First-principles data

compound, symmetry, functional, "electronic mean free path ℓ at T = 300 K from r²SCAN, with any spin–orbit coupling correction included [nm]", phonon-limited electrical resistivity at 300 K [uOhm cm]
LiPdAl2, Fm-3m, "phonons alone in r2SCAN, at 300 K", 19.9, 5.80